{"formula": "β-Ga2O3", "sg": "C2/m", "case": "Ca on Ga's site next to Sn on Ga's site, charge +1, spin 1/2, on the Ga site with 6 O at a mean 2.00 Å and the Ga site with 6 O at a mean 2.00 Å, about C1 symmetry, nucleus: Sn with 6 O at 2.02 to 2.10 Å, part of the defect, 5.03 Å from the atom with the most spin", "xc": "r²SCAN on HSE06 geometries", "remark": "the isotropic part lacks core polarization", "isotropic ¹¹⁹Sn hyperfine coupling a [MHz]": 5.00, "axial ¹¹⁹Sn hyperfine coupling b (A∥ = a + 2b) [MHz]": -0.25}
{"formula": "tetragonal rutile tin(IV) oxide", "case": "N incorporated on the O sublattice adjacent to Ga incorporated on the Sn sublattice, charge -1, spin 1/2, about C2v symmetry, nucleus: Sn with 5 O at 2.07 to 2.09 Å and 1 N at 2.11 Å, 2.11 Å from the atom with the most spin, mean of 2 alike", "xc": "DD-PBE0 on HSE06 geometries", "remark": "the isotropic part lacks core polarization", "isotropic ¹¹⁹Sn hyperfine coupling a [MHz]": 432, "axial ¹¹⁹Sn hyperfine coupling b (A∥ = a + 2b) [MHz]": 11.0}
{"formula": "α-quartz SiO2", "sg": "P3221", "case": "Sn on Si's site next to Sn on Si's site, charge -1, spin 1/2, about C1 symmetry, nucleus: Sn with 4 O at 1.93 to 1.97 Å, part of the defect, 1.97 Å from the atom with the most spin", "xc": "hybrid DFT (HSE06)", "remark": "a lower, rearranged state exists; the isotropic part lacks core polarization", "isotropic ¹¹⁹Sn hyperfine coupling a [MHz]": -2219, "axial ¹¹⁹Sn hyperfine coupling b (A∥ = a + 2b) [MHz]": -64.1}